First-principles data

Within HSE06 on r2SCAN geometries, an H atom (of a hydroxyl; nearest O at 0.980 and 2.28 Å; its O has Zn at 2.13 Å (which has 4 O), In at 2.20 Å (6 O), In at 2.20 Å (5 O)) at an O vacancy holding two H (charge +2; as one H on metal and a hydroxyl; the missing O was bonded to 2 In and 1 Ga; nearest metals Ga at 1.9 Å, In at 2.0 Å, In at 2.3 Å, Ga at 3.3 Å and Zn at 3.6 Å) in amorphous InGaZnO$_{4}$ cooled from the melt at 3 K/ps (remark: such values missed their lab check, which had only other elements; a learned potential made the glass) is found to have a quadrupole coupling C_Q of ²H of 0.259 MHz and a field-gradient asymmetry η of 0.04.